compound  space group  system  functional  remark  result  expt.
Pb2HfTiO6  No. 99  (100) biaxial strain, ε = +1.5%  AM05  -  harmonic mean of the directional hole effective masses 0.570 mₑ  -
Mg3CdZn4Te8  Pm  -  mBJ  -  harmonic mean of the directional hole effective masses 0.467 mₑ  -
ordered Ge0.2Si0.8  No. 160  under uniaxial strain of +1.5% in the [11-20] direction  PBE  -  harmonic mean of the directional hole effective masses 0.194 mₑ  -
TiSi2O6  No. 5  under uniaxial strain of -3.6% in the [010] direction  PBEsol  doubtful  harmonic mean of the directional hole effective masses 2.946 mₑ  -
Na2NbBiO6  R-3  -  PBEsol  -  harmonic mean of the directional hole effective masses 3.913 mₑ  -
GeC5  No. 156  -  PBEsol  -  harmonic mean of the directional hole effective masses 0.467 mₑ  -
K2CuAsCl6  No. 225  -  rev-vdW-DF2  -  harmonic mean of the directional hole effective masses 0.363 mₑ; GH 15.00 GPa; E_Hill 39.68 GPa; elastic modulus C11 57.70 GPa; elastic modulus C12 27.20 GPa  -
K4AgAuBi2  C2/m  -  PBEsol  -  harmonic mean of the directional hole effective masses 1.161 mₑ  -
Cd4Mn2S3Se3  P3m1  on the lattice of Cd4Zn2S3Se3  r2SCAN  -  harmonic mean of the directional hole effective masses 0.438 mₑ; largest atomic spin magnetic moment 4.438 μB  -
wurtzite Si0.5Ge0.5  No. 186  (0001) biaxial strain, ε = +1.5%  GFN1-xTB (tight binding)  -  harmonic mean of the directional hole effective masses 0.225 mₑ; E(ε) − E(0) 5.112 meV/atom; mean in-plane stress σ∥ (positive = tensile) 2.305 GPa  -
BaSrZr2O6  No. 160  -  r2SCAN  doubtful  harmonic mean of the directional hole effective masses 1.323 mₑ  -
MgZnHf2O6  No. 146  (0001) biaxial strain, ε = -1.6%  PBEsol  doubtful  harmonic mean of the directional hole effective masses 2.210 mₑ  -
ordered Sn0.5Si0.5O2  No. 187  -  PBEsol  doubtful  harmonic mean of the directional hole effective masses 4.950 mₑ  -
Ga2SeS  P-6m2  -  r²SCAN+D3(BJ)  -  harmonic mean of the directional hole effective masses 0.344 mₑ  -
InGaAlN3  No. 9  -  PBE+D3(BJ)  -  harmonic mean of the directional hole effective masses 0.469 mₑ  -
Sc5Al2N7  No. 166  -  PW91  -  harmonic mean of the directional hole effective masses 0.424 mₑ  -
Ag6BiSbSe6  No. 146  -  TPSS  -  harmonic mean of the directional hole effective masses 0.481 mₑ  -
CaSrPt2O6  No. 187  -  mBJ  -  harmonic mean of the directional hole effective masses 2.106 mₑ  -
barium oxide  No. 129  lattice parameters set to PbO values  PBEsol  -  harmonic mean of the directional hole effective masses 1.495 mₑ  -
GeSb2SeTe3  -  sheet, -2.4% biaxial strain in its plane  PW91  -  harmonic mean of the directional hole effective masses 0.253 mₑ  -
TiO2  P3121  -  mBJ  doubtful  harmonic mean of the directional hole effective masses 2.371 mₑ  TiO2 (anatase, I41/amd): hole mass 0.8 m_e
ordered Hf0.5Zr0.5Se2  -  two-dimensional (2D) nanosheet, uniaxial strain of -1.2% in the sheet plane, transverse to the shortest primitive vector  PBE  doubtful: the gap is so narrow that the bands may be inverted  harmonic mean of the directional hole effective masses 0.163 mₑ  -
HfZr2O6  No. 71  at 16 gigapascals  PBEsol  doubtful  harmonic mean of the directional hole effective masses 0.694 mₑ  -
SnGe3Se2S2  Pm  -1.5% biaxial strain in the (001) plane  PW91  -  harmonic mean of the directional hole effective masses 0.348 mₑ  -